DFT results

Within transition-state theory on RPBE, a single magnesium adatom at an A-type step, with its square microfacet, on Ni(111) (remark: the same calculation in r2SCAN+rVV10 missed its lab check on barriers; only a scale, as the barrier is under 3 kT) is found to have a hop frequency per pathway on the terrace at 25 °C of 6.1e+11 s⁻¹, a hop frequency per pathway on the terrace at 100 °C of 7.7e+11 s⁻¹, a hop frequency per pathway on the terrace at 250 °C of 1e+12 s⁻¹ and a hop frequency per pathway on the terrace at 400 °C of 1.2e+12 s⁻¹.

Within transition-state theory on RPBE with r2SCAN+rVV10's prefactor, a single platinum adatom at an A-type step, with its square microfacet, on Ag(111) (remark: the same calculation in r2SCAN+rVV10 missed its lab check on barriers; the adatom is metastable, as it's lower once it enters or rearranges the surface) is found to have a hop frequency per pathway on the terrace at 25 °C of 4.9e+10 s⁻¹.

Within transition-state theory on r2SCAN+rVV10 with PBEsol's prefactor, one Ni adatom at the triangular-microfaceted B step of the Zr(0001) surface (remark: this method missed its lab check on barriers; the adatom is metastable, as it's lower once it enters or rearranges the surface; the slab's magnetism may be an artefact; only a scale, as the barrier is under 3 kT) is found to have a hop frequency per pathway on the terrace at 400 °C of 2e+11 s⁻¹.

one Sb adatom at the triangular-microfaceted B step of the Au(111) surface was studied in transition-state theory on RPBE with r2SCAN+rVV10's prefactor (remark: the same calculation in r2SCAN+rVV10 missed its lab check on barriers), where its hop frequency per pathway on the terrace at 25 °C equals 3.4e+10 s⁻¹ and its hop frequency per pathway on the terrace at 100 °C equals 8e+10 s⁻¹.